PBEsol run on Sc5Co2In4 (Pbam), (100) surface, 11.2 Å film finished: surface energy γ = 1.36 J/m²
HSE06 run on hexagonal ScTiSnN (P63mc) (remark: doubtful: it includes the strain energy of another functional's geometry) finished: ΔEf = -1.23 eV/atom
PBEsol run on tetragonal Co2ZrSi2 (I4/mmm), Zn_Co, 1 out of 10 finished: density of states N(E) averaged over approximately EF ± 0.4 eV = 0.594 states/eV per atom
r²SCAN+D3(BJ) run on trigonal TiSn2S2Se4 (P-3m1), Cl_Se (next to 3 Ti), 1 out of 16 finished: lattice parameter along the a axis = 3.688 Å, unit-cell edge length c = 18.21 Å, average distance from the dopant site to its 3 nearest neighbors = 2.609 Å, relative variation of the volume per atom = -0.189 %
PBEsol run on L12 Fe3Ni, neutral V_Fe, simulation box of 32 atoms finished: density of states N(E) averaged over approximately EF ± 0.4 eV = 1.468 states/eV per atom, DOS spin polarization near EF = 2.20 %, net μ_spin per cell = 52.09 Bohr magnetons, maximum spin magnetic moment on a single atom = 2.227 Bohr magnetons
r2SCAN run on orthorhombic Pd5CuIn2 (Pbam), neutral V_Pd (site 3 of 3), simulation box of 32 atoms finished: mean outward NN displacement Δr around the defect = -0.034 Å, maximum displacement of a host atom from its unrelaxed position = 0.108 Å
PBEsol+D3 run on tetragonal In2GaAl2Sb5 (I-4m2) finished: hole effective mass (harmonic mean over directions) = 0.062 m₀
rVV10 run on trigonal Li2IrBr6 (P-31m) finished: elastic stiffness c13 = 8.45 GPa, elastic stiffness c33 = 29.30 GPa, elastic stiffness c44 = 3.48 GPa, maximum spin magnetic moment on a single atom = 0.330 Bohr magnetons, isotropic Poisson ratio (VRH) = 0.329
PET-OMAD-S (machine-learned potential) run on monoclinic Ba4Sr2N3H3 (C2/m) finished: Hill shear modulus = 19.77 GPa, modulus of elasticity (Hill average) = 49.53 GPa, Γ-point frequency of the computational cell's topmost phonon branch = 724.2 cm⁻¹, mixing energy relative to Ba2NH and Sr2NH in the P-3m1 structure = 3.863 meV atom⁻¹, isotropic Poisson ratio (VRH) = 0.253, polycrystalline P-wave velocity = 3.450 km s⁻¹
r2SCAN run on Y2Cu8Al3Ga (P-4m2) finished: mass per unit volume = 6.754 g/cm^3, mean nearest-neighbor separation = 2.502 Å, lattice parameter along the a axis = 6.361 Å, unit-cell edge length c = 5.085 Å, average distance between Al and its 10 nearest neighbours = 2.616 Å, average distance between Ga and its 10 nearest neighbours = 2.630 Å
PBEsol run on RuCo2CuAl4 (I4/mmm) (remark: without LO-TO splitting) finished: highest phonon wavenumber at q = 0 (without LO–TO splitting) = 392 cm⁻¹
N12 run on CsBC2F8 (P21/m), (010) surface, 11.3 Å film finished: ionization potential = 7.45 eV
r²SCAN+rVV10 run on cubic TaRhCu4 (F-43m), Ir_Rh, 1 out of 4 finished: energy of substitution = -0.09 eV
SevenNet-l3i5 (machine-learned potential) run on orthorhombic PrPdGa (Pnma) finished: volume per atom = 21.7 Å³ per atom
PBEsol run on tetragonal DyMn2Ge2 (I4/mmm) finished: volume per atom = 16.1 Å³ per atom
r2SCAN run on tetragonal HfRu2In (P4/mmm), neutral In_Hf, 32-atom supercell, elemental reference states finished: energy of formation = 1.74 eV
BEEF-vdW run on Ba3SiCl2 (Immm), Se substituting for Cl, 1 in 10 (remark: doubtful: it includes the strain energy of another functional's geometry) finished: energy of substitution = 0.31 eV
GW (G0W0@r²SCAN) run on anatase TiO2, Pd_Ti, 5.56% Pd substitution finished: theoretical widest DOS gap near the Fermi level EF = 3.235 eV, theoretical electronic gap between occupied and empty levels = 3.235 eV; vs measured: undoped TiO2 (anatase, I41/amd): band gap 3.2 eV (bulk)
PET-OMat-S (machine-learned potential) run on rhombohedral Sc3Rh4Zn (R-3m) finished: Hill shear modulus = 58.74 GPa, modulus of elasticity (Hill average) = 154.6 GPa, elastic stiffness c11 = 220.6 GPa, elastic stiffness c12 = 102.9 GPa, elastic stiffness c13 = 96.94 GPa, elastic stiffness c33 = 227.6 GPa
CHGNet 0.3.0 (machine-learned potential) run on orthorhombic Ca2PtAu (Amm2), (010) surface, thickness t = 7.8 Å finished: surface energy γ = 0.61 J/m²
r²SCAN+rVV10 run on orthorhombic MgCrGaS4 (Imma), neutral Ga_Cr, 28-atom supercell, elemental reference states finished: energy of formation = 0.96 eV
OFR2 run on trigonal GeSi3 (P3m1) finished: theoretical widest DOS gap near the Fermi level EF = 0.460 eV, theoretical electronic gap between occupied and empty levels = 0.460 eV
r²SCAN+D3(BJ) run on triclinic PVS4 (P-1), neutral S_i, simulation box of 36 atoms finished: density of states N(E) averaged over approximately EF ± 0.4 eV = 0.299 states/eV per atom, net μ_spin per cell = 0.040 Bohr magnetons, maximum spin magnetic moment on a single atom = 1.584 Bohr magnetons
TASK run on MnCO3 (P2/c), neutral C vacancy, 40-atom cell (remark: not the ground state) finished: net μ_spin per cell = 36 Bohr magnetons, maximum spin magnetic moment on a single atom = 4.671 Bohr magnetons
r2SCAN run on monoclinic TaNb2Al9 (C2/m), (100) surface, thickness t = 12.8 Å finished: density of states N(E) averaged over approximately EF ± 0.2 eV = 0.597 states/eV per atom
vdW-DF2 run on HfZrS2Te2, Nb_Hf in a sheet, 1 out of 6 finished: work function φ = 5.26 eV
PBEsol run on monoclinic HfZr3S8 (P2/m) finished: hole effective mass (harmonic mean over directions) = 0.750 m₀
PET-MAD-S 1.6 (machine-learned potential) run on hexagonal Fr3TeSe (P-6), neutral Te_Se, 30-atom supercell, elemental reference states (remark: doubtful: it relaxed to a cell whose proportions differ from the given one's by over 8%) finished: energy of formation = -0.20 eV
PBEsol run on Sr3GaO (Pm-3m), neutral Ga vacancy, 40-atom cell finished: density of states N(E) averaged over approximately EF ± 0.4 eV = 0.588 states/eV per atom
PBEsol run on tetragonal Ba2TmCu3O6 (P4/mmm), (101) surface, thickness t = 7.3 Å finished: work function φ = 3.32 eV
LDA run on Li5NBr2 (Immm), neutral Br interstitial, 40-atom cell finished: net μ_spin per cell = 0.999 Bohr magnetons, maximum spin magnetic moment on a single atom = 0.429 Bohr magnetons
r²SCAN+rVV10 run on orthorhombic Mn4BrClI10 (Imm2) finished: average distance between Br and its 2 nearest neighbours = 2.558 Å